First-principles data

We ran r2SCAN+SOC on WTiSiGe3 (C2) and found that its DOS near EF (about ±0.4 eV) is 0.358 states/eV per atom.